First-principles data

## formation of the Cl⁺ fragment ion from gaseous AlCl(PH₃)⁺ by neutral loss of Al(PH₃)
ωB97M-V//ωB97X-D3(BJ) results
remark: not checked against measurements
dissociation energy at 0 K: 10.40 eV

## the gas-phase dissociation Ir(CO)(PF3)⁻ → Ir(CO) + PF3⁻
ωB97M-V//ωB97X-D3(BJ) results
remark: not checked against measurements; unsure, as CCSD(T) disagrees
dissociation energy at 0 K: 4.12 eV

## F atom loss from gas-phase OsO$_3$F⁻ to give OsO$_3$⁻
ωB97M-V//ωB97X-D3(BJ) results
remark: not checked against measurements
dissociation energy at 0 K: 3.32 eV

## removal of one neutral hydrogen atom from IrH$_2$Cl⁺ in vacuum to leave IrHCl⁺
ωB97M-V//ωB97X-D3(BJ) results
remark: not checked against measurements
dissociation energy at 0 K: 2.99 eV